{"compound": "a-Hf0.71Si0.29OxNy (N/(N+O) = 0.43)", "method": "r2SCAN+rVV10", "remark": "a learned potential made the glass", "average Born effective charge of Hf [e]": 4.79, "average Born effective charge of N [e]": -2.95, "average Born effective charge of O [e]": -2.46, "average Born effective charge of Si [e]": 3.45}
{"compound": "a-Zr0.54Ta0.24Ti0.22O2.12", "method": "r2SCAN+rVV10", "remark": "a learned potential made the glass", "average Born effective charge of O [e]": -2.56, "average Born effective charge of Ta [e]": 6.05, "average Born effective charge of Ti [e]": 4.88, "average Born effective charge of Zr [e]": 5.37}
{"compound": "a-Zr0.55Si0.36Ta0.09O2.045", "method": "r2SCAN+rVV10", "remark": "a learned potential made the glass", "average Born effective charge of O [e]": -2.21, "average Born effective charge of Si [e]": 3.59, "average Born effective charge of Ta [e]": 5.44, "average Born effective charge of Zr [e]": 4.93}
{"compound": "a-Zr0.76La0.16Hf0.08O1.92", "method": "r2SCAN+rVV10", "remark": "a learned potential made the glass", "average Born effective charge of Hf [e]": 5.00, "average Born effective charge of La [e]": 4.31, "average Born effective charge of O [e]": -2.60, "average Born effective charge of Zr [e]": 5.11}
{"compound": "a-Ta0.62Ba0.15Zr0.13Ge0.1O2.16", "method": "r2SCAN+rVV10", "remark": "a learned potential made the glass", "average Born effective charge of Ba [e]": 2.92, "average Born effective charge of Ge [e]": 3.75, "average Born effective charge of O [e]": -2.35, "average Born effective charge of Ta [e]": 5.73, "average Born effective charge of Zr [e]": 5.25}
{"compound": "a-Sb15Si21Te64", "method": "r2SCAN+rVV10", "remark": "a learned potential made the glass", "average Born effective charge of Sb [e]": 2.72, "average Born effective charge of Si [e]": 1.83, "average Born effective charge of Te [e]": -1.22}
{"compound": "a-Hf0.54Bi0.28Si0.18O1.86", "method": "r2SCAN+rVV10", "remark": "a learned potential made the glass", "average Born effective charge of Bi [e]": 4.13, "average Born effective charge of Hf [e]": 4.97, "average Born effective charge of O [e]": -2.42, "average Born effective charge of Si [e]": 3.59}
{"compound": "amorphous Hf74Ti14La12 oxide", "method": "r2SCAN+rVV10", "remark": "a learned potential made the glass", "average Born effective charge of Hf [e]": 4.98, "average Born effective charge of La [e]": 4.41, "average Born effective charge of O [e]": -2.52, "average Born effective charge of Ti [e]": 4.68}